crystal	symmetry	system	experiment	theory	remark	result
La2Pd4P3	I-4m2	-	-	r2SCAN	-	formation energy per atom -1.19 eV/atom
tungsten titanium vanadium oxide WTiV2O8	Cmmm	tantalum substitutional on vanadium (Ta_V), on 1 of 4 sublattice sites	-	r2SCAN	-	near-Fermi-level density of states (DOS, window half-width ≈ 0.4 eV) 0.268 states/eV per atom; maximum atom-resolved spin moment 1.782 μB
tungsten molybdenum carbide W3MoC4	P-6m2	-	-	revTPSS	-	near-Fermi-level density of states (DOS, window half-width ≈ 0.4 eV) 0.176 states/eV per atom
Cs2N3Br	P4/mbm	neutral Cs vacancy, 24-atom cell, from the pure elements	-	PET-OMat-S (machine-learned potential)	-	ΔEf 2.69 eV
Ir-Co compound IrCo2	C2/m	(001) face, film thickness 5.8 Å	-	PBEsol+SOC	-	near-Fermi-level density of states (DOS, window half-width ≈ 0.2 eV) 1.240 states/eV per atom; maximum atom-resolved spin moment 1.788 μB; magnitude of the largest atomic orbital magnetic moment 0.112 μB
Ti-Mo compound Ti2Mo	I4/mmm	(001) face, film thickness 14.1 Å	-	LDA	-	near-Fermi-level density of states (DOS, window half-width ≈ 0.2 eV) 1.649 states/eV per atom
potassium difluorophosphate	Pnma	neutral vacancy on the phosphorus sublattice (VP), 24-atom supercell	-	PBEsol	doubtful	theoretical widest gap in the density of states around EF 3.023 eV
ZrSSe	Pnma	neutral fluorine interstitial (F_i), 24-atom supercell	ZrSSe (P-3m1): band gap 1.46 eV (single crystal, n-type, approximate)	HSE06	doubtful: the k-mesh, or the interpolation on it, may be too coarse	theoretical widest gap in the density of states around EF 1.267 eV
indium(III) telluride	R-3c	(10-11) face, film thickness 12.2 Å	-	r2SCAN	-	EA 4.63 eV
Hf2CoNi6	C2/m	-	-	HISS	-	near-Fermi-level density of states (DOS, window half-width ≈ 0.2 eV) 0.345 states/eV per atom; DOS spin polarization near EF -3.50 %; maximum atom-resolved spin moment 1.915 μB
Mn-Fe-Co compound Mn3FeCo4	P4/mmm	-	-	PBEsol+DMFT	-	largest local d moment surviving at long times in the paramagnet 3.300 μB; maximum instantaneous local moment of a d shell 3.515 μB
Sc6HfZrO12	Pm	-	-	HSE06	-	formation energy per atom -3.53 eV/atom